Computed values

## fluorinated m-HfO<sub>2</sub>(001) with 7.6 bridging F/nm², surface Hf atom (bonded to 4 O and 2 F, and to Cl of the adsorbate; 1.0 Å below the adsorbate-free surface's top heavy atom) beside intact adsorbed TiCl4, coverage 0.95 per nm²
HSE06 ΔSCF on r2SCAN+rVV10 geometries results
remark: its lab check passed, but had no case like this; one of several forms of this termination; the surface is metastable, as it has a lower form; its calibration, in a metal, may not carry over; less sure for a transition metal in a compound
core-level Hf 4f7/2 binding energy (from the vacuum level of the adsorbate-free surface, calibrated to one measured line): 22.66 eV